| Crystal | Space group | System | Method | Remark | Defect formation energy [eV] |
|---|---|---|---|---|---|
| TiSi2O6 | C222 | neutral oxygen vacancy (next to 2 Si), relative to the pure elements, supercell of 36 atoms | PBE | doubtful: it includes the strain energy of another functional's geometry | 5.1 |
| Ti2RuNiSi2 | R-3m | neutral silicon antisite on the nickel site, relative to the pure elements, supercell of 24 atoms | LDA | - | 1.3 |
| Sc5AlN6 | P2/m | neutral scandium vacancy (site 2 of 3), relative to the pure elements, supercell of 24 atoms | MACE-MPA-0 (machine-learned potential) | - | 8.6 |
| In5Al2P7 | R3m | neutral oxygen in an interstitial position, relative to the pure elements, supercell of 42 atoms | SevenNet-l3i5 (machine-learned potential) | - | -2.3 |
| rhombohedral LaGaO3 | R-3c | neutral La vacancy, 30-atom cell, from the pure elements | MACE-MPA-0 (machine-learned potential) | - | 11.4 |
| 2H graphite (carbon) | - | neutral vacancy (site 2 of 2), relative to the pure elements, supercell of 36 atoms | PBE | doubtful: it includes the strain energy of another functional's geometry | 7.9 |
| YN (yttrium(III) nitride) | P63/mmc | neutral yttrium vacancy, 48-site supercell, μ_N at the N-rich limit | r²SCAN | - | 5.9 |
| Na4Li2MnCl8 | I4/mmm | neutral Na-on-Li antisite, 30-atom cell, from the pure elements | PBE | - | -0.2 |
| Ge4Si | C2/m | neutral germanium vacancy (site 2 of 4), 30-site supercell, μ_Si at the Si-rich limit | MACE-MPA-0 (machine-learned potential) | - | 1.9 |
| Bi2Sb4Se2Te7 | P1 | neutral Te vacancy (site 2 of 7), 30-atom cell, from the pure elements | r²SCAN+rVV10 | doubtful: it includes the strain energy of another functional's geometry | 1.5 |
| K3B2Nb3O12 | P-62m | neutral niobium antisite on the potassium site, relative to the pure elements, supercell of 40 atoms | PW91 | doubtful: it includes the strain energy of another functional's geometry | 5.8 |
| Al4AsSb3 | I-42m | neutral antimony vacancy (site 2 of 2), relative to the pure elements, supercell of 32 atoms | r²SCAN | - | 4.0 |
| GeSi11 | Cm | neutral silicon vacancy (site 9 of 11), 36-site supercell, μ_Ge at the Ge-rich limit | PET-OMat-S (machine-learned potential) | - | 3.4 |
| Cd3BeS2Se2 | Cmm2 | neutral beryllium self-interstitial, relative to the pure elements, supercell of 32 atoms | PET-MAD-S 1.6 (machine-learned potential) | - | 2.4 |
| TiVCN | P4/mmm | neutral nitrogen antisite on the carbon site, relative to the pure elements, supercell of 32 atoms | PET-OMat-S (machine-learned potential) | - | -1.4 |
| Si4GeSn3 | R3m | neutral tin antisite on the silicon site (site 4 of 4), relative to the pure elements, supercell of 32 atoms | PET-OMat-S (machine-learned potential) | - | 0.2 |
| ScCu3In2O6 | C2/m | neutral hydrogen in an interstitial position, relative to the pure elements, supercell of 36 atoms | PBE | doubtful: it includes the strain energy of another functional's geometry | 0.8 |
| Si7Ge | Cm | neutral Ge vacancy, 32-atom cell, Ge-rich | vdW-DF-C09 | doubtful: it includes the strain energy of another functional's geometry | 2.7 |
| LaAlO3 (lanthanum aluminium oxide) | I4/mcm | neutral oxygen self-interstitial, relative to the pure elements, supercell of 40 atoms | r²SCAN | - | 2.6 |
| BaSrAl7Ge | P4mm | neutral aluminum vacancy (site 4 of 5), relative to the pure elements, supercell of 30 atoms | MACE-MPA-0 (machine-learned potential) | - | 0.9 |
| CuPt-type Ga2AsSb | - | neutral hydrogen in an interstitial position, relative to the pure elements, supercell of 28 atoms | PBE+D3(BJ) | doubtful: it includes the strain energy of another functional's geometry | 1.2 |
| LiPtF6 | R-3 | neutral platinum antisite on the lithium site, relative to the pure elements, supercell of 32 atoms | PBE | - | 4.2 |
| Al8BC5 | R-3m | neutral carbon vacancy (site 3 of 3), relative to the pure elements, supercell of 42 atoms | PBEsol | - | 1.8 |
| MnP2GeSe6 | - | neutral Se-on-P antisite in a sheet, 30-atom cell, from the pure elements | SevenNet-0 (machine-learned potential) | - | 0.6 |